Computed values

## half-Heusler BiCuMg
r²SCAN results
remark: metallic, and in good metals electrons carry most of the heat
electronic thermal conductivity from the Wiedemann–Franz law at 300 K: 41 W m⁻¹ K⁻¹
ratio of bulk to shear moduli (K/G): 1.89
longitudinal wave speed c_L: 3.79 km s⁻¹
transverse speed of sound: 2.11 km s⁻¹
average sound speed v_avg: 2.35 km s⁻¹
Θ_D: 252 K
lower limit of lattice thermal conductivity: 0.58 W m⁻¹ K⁻¹

## In2MnIO8 (Cmmm)
r²SCAN results
electron occupation of the 3d subshell per manganese atom: 4.9
centre of gravity of the occupied Mn 3d states with respect to the top of the valence band: -2.71 eV
electron occupation of the 5s subshell per indium atom: 0.5
centre of gravity of the occupied In 5s states with respect to the top of the valence band: -6.01 eV
electron occupation of the 5p subshell per indium atom: 0.7
centre of gravity of the occupied In 5p states with respect to the top of the valence band: -4.47 eV

## AlLi3Rb2O4 (Ibam)
r²SCAN results
conduction-band density-of-states effective mass: 0.45 mₑ
conduction band effective density of states N_c at 300 K: 7.5e+18 cm^-3
energy separation to the next conduction band: 1.18 eV
effective mass of a hole (m*_h): 2.7 mₑ
hole DOS mass m_dh: 2.7 mₑ
N_V (300 K): 1.1e+20 cm^-3

## Sc2AgKBr8 (P2/m)
r2SCAN+rVV10 results
ΔE(VB1–VB2): 0.40 eV

## SnPd2Sr (Pnma)
r²SCAN results
absorption cross section per particle volume (C_abs/V) for a small sphere immersed in water, 400 to 700 nm: 21 μm²/μm³
absorption cross section per particle volume (C_abs/V) for a small sphere immersed in water, 700 to 1350 nm: 7.8 μm²/μm³

## Pd3Ni3Mo (P6_3/m)
r²SCAN results
width of the photon-energy range with hyperbolic dispersion: 0.00 eV
mean imaginary part of the interband dielectric function from 800 to 2500 nm: 81

## Pd4LaP2 (P4_2/mnm)
r²SCAN results
absorption cross section per particle volume (C_abs/V) for a small sphere immersed in water, 400 to 700 nm: 19 μm²/μm³
absorption cross section per particle volume (C_abs/V) for a small sphere immersed in water, 700 to 1350 nm: 6.2 μm²/μm³

## RuFeBaO6 (P312)
r2SCAN+U results
ratio of bulk to shear moduli (K/G): 2.96
longitudinal wave speed c_L: 4.82 km s⁻¹
transverse speed of sound: 2.33 km s⁻¹
average sound speed v_avg: 2.61 km s⁻¹
Θ_D: 318 K
lower limit of lattice thermal conductivity: 0.88 W m⁻¹ K⁻¹

## ZrTi2AuC (P4/mmm)
r²SCAN results
average Bader volume of Zr: 13.2 Å3
average Bader volume of Ti: 10.6 Å3
average Bader volume of Au: 30.6 Å3
average Bader volume of C: 13.7 Å3

## CaCu8P4 (I4/m)
r²SCAN results
electronic density of states at the Fermi level N(E_F): 0.28 per eV per atom

## TcCl2F5 (P-1)
r2SCAN+rVV10 results
distance between the nearest technetium and fluorine atoms: 1.84 angstrom
nearest-neighbour Cl–Cl distance: 1.98 angstrom

## La2Zn4SnGe3 (P-4m2)
r²SCAN results
width of the photon-energy range with hyperbolic dispersion: 0.00 eV
mean imaginary part of the interband dielectric function from 800 to 2500 nm: 37

## Ir2RuYB (P4/mmm)
r²SCAN results
imaginary part of the dielectric constant due to interband transitions at 3 eV: 25
imaginary part of the dielectric constant due to interband transitions at 5 eV: 13

## CoMn4V3 (P4/mmm)
r²SCAN results
bulk elastic modulus: 114 GPa

## Al2GaBiS6 (C2/c)
r2SCAN+rVV10 results
computed lowest direct energy gap with spin–orbit effects: 1.93 eV

## SnFeLaCaO6 (Pc)
r2SCAN+U results
m_h* (13° from a): 2.8 mₑ
hole mass along the b-axis: 3.0 mₑ
effective mass of holes at 13° to the ab-plane normal: 3.5 mₑ

## Sn3RhLa (I4mm)
r²SCAN results
Fermi-level DOS including spin-orbit effects: 0.33 per eV per atom

## CeLa2K3Te6 (C2/m)
r2SCAN+rVV10 shifted to the HSE06 gap results
n(589 nm, E ⊥ ab): 2.26
index of refraction along b at a wavelength of 589 nm: 2.42
a-axis refractive index at 589 nm: 2.42

## PbCuHo (P6_3mc)
r²SCAN results
imaginary part of the dielectric constant due to interband transitions at 0.5 eV: 2.2
imaginary part of the dielectric constant due to interband transitions at 0.75 eV: 4.0
imaginary part of the dielectric constant due to interband transitions at 1 eV: 20
imaginary part of the dielectric constant due to interband transitions at 1.25 eV: 17
imaginary part of the dielectric constant due to interband transitions at 1.5 eV: 17
imaginary part of the dielectric constant due to interband transitions at 2 eV: 35

## Nb5B2P (I4/mcm)
r²SCAN results
electronic density of states at the Fermi level N(E_F): 0.21 per eV per atom

## La6P5Te (C2/m)
r2SCAN+rVV10 results
unscreened free-carrier plasma energy ħω_p: 2.78 eV
lowest volume plasmon energy E_p: 0.88 eV
width of the transparent region above the plasmon frequency: 0.50 eV
percentage of solar radiation absorbed by an opaque slab: 67 %
light transmittance τ_v of a 10 nm layer: 48 %
width of the photon-energy range with hyperbolic dispersion: 0.00 eV

## SrBi2B4O10 (P-1)
r²SCAN results
electron occupation of the 2p subshell per oxygen atom: 5.0
centre of gravity of the occupied O 2p states with respect to the top of the valence band: -3.04 eV

## Ni8Ir2Ge (C2/m)
r²SCAN results
unsigned on-site spin magnetic moment (Ir, w/ SOC): 0.36 Bohr magnetons
net spin magnetisation including spin-orbit coupling: 4.20 μB per formula unit

## GaNi6Zr2 (P-3m1)
r²SCAN results
product of resistivity and electron mean free path along the least favourable axis: 16.7 ×10⁻¹⁶ Ω m²